Crystal; Symmetry; Method; Magnetization [T]; DOS spin polarization at E_F [%]
CrZn₅; No. 189; r2SCAN; 0.57; -4